DFT results

DFT (PBEsol) predicts that LaThZn4 (Pmmm) (1 + 1 superlattice) has a V/N of 21.0 Å³/atom.
PET-OMat-S (machine-learned potential) gives ZrWSn<sub>2</sub>Se<sub>4</sub>S<sub>4</sub> (C2/m) (1 + 1 superlattice) a B<sub>0</sub> of 30 GPa.